First-principles data

We ran DFT-PBEsol on In6Al3GaP10 (space group Pm) and found that its mean distance from Al to its 4 nearest neighbours is 2.414 Å and its mean distance from Ga to its 4 nearest neighbours is 2.414 Å.

When a two-dimensional structure of Hf2Zr3Se7Te3 (space group Cm) (layer number N = 1) is calculated with rVV10, the work function is 5.08 eV.

When a neutral Pt vacancy (next to 3 S and 3 Se) in TaPt2SSe5 (space group P3m1) (36-atom cell, from the pure elements) is calculated with r2SCAN+D3(BJ), the defect formation energy is 4.13 eV.

When a neutral Si-on-C antisite in Ti4SiC2Sb (space group P-6m2) (supercell size: 32 atoms) is calculated with DFT-HSE06, the density of states within about 0.4 eV of the Fermi level is 0.391 states/eV per atom.

When a (111)-oriented surface of manganese (space group Pm-3n) (4.1-Å-thick slab) is calculated with DFT-r2SCAN (remark: doubtful), the work function is 3.48 eV. When Mn (I-43m) is measured, the work function is 4.15 eV (clean surface in vacuum).

When W at the Hf position in HfZrNbN3 (space group P-6m2) (substitution level 1/8) is calculated with DFT-r2SCAN, the lattice constant a is 3.079 Å, the lattice constant c is 16.56 Å, the mean distance from the doped site to its 6 nearest neighbours is 2.213 Å and the change in volume per atom is -0.705 %.

When Cd4OS3 (space group Pmn21) is calculated with DFT-r2SCAN, the volume is 22.9 Å³/atom.

When a neutral Pd-on-Zr antisite (next to 5 Ge, 6 Pd and 4 Zr) in ZrPdGe (space group P21/m) (supercell size: 36 atoms) is calculated with DFT-HSE06, the density of states within about 0.4 eV of the Fermi level is 0.275 states/eV per atom.

When Sr5CaO6 (space group C2/m) is calculated with DFT-HSE06, the calculated widest gap near the Fermi level is 4.845 eV and the calculated gap between filled and empty levels is 4.845 eV.

We ran r2SCAN+SOC on the (10-10) surface of ZrRhGa (space group P-62m) (12.5 Å film) (remark: doubtful: it includes the strain energy of another functional's geometry) and found that its surface energy is 2.09 J/m2.

When the neutral Ti vacancy (12-fold site) in ordered Hf0.5Ti1.5Cu (space group P4mm) (supercell size: 24 atoms) is calculated with DFT-HSE06, the density of states within about 0.4 eV of the Fermi level is 0.616 states/eV per atom.

We ran DFT-PBEsol on CoV2S4 (space group C2/m) and found that its volume is 13.7 Å³/atom.